PBE predicts that a neutral N vacancy in Na5C3N6 (space group Im-3m) (28-atom cell, from the pure elements) has a defect formation enthalpy ΔH_f of -0.50 eV.